Computed values

Calculations on tetragonal RbCsAu₄P₂ (I4̄m2, no. 119) with rev-vdW-DF2 yield a V/N of 33.1 Å3/atom.
With revPBE0+SOC, we obtain for MgHfF6 (R-3) an elastic stiffness constant C33 of 101.4 GPa, an elastic stiffness constant C44 of 57.51 GPa, a polycrystalline Poisson's ratio ν (Hill average) of 0.278, a longitudinal wave speed cL in a polycrystal of 5.445 km s⁻¹, an aggregate shear-wave velocity VS of 3.018 km s⁻¹ and a θD from the mean sound velocity of 395.5 K.
With SCAN+rVV10, we obtain for triclinic HHgCl₃ (P1̄, no. 2) a V/N of 24.3 Å3/atom.
Calculations on trigonal HgZn₇S₄Se₄ (P3m1, no. 156) with GGA-PBEsol yield an enthalpy of formation of -0.65 eV per atom.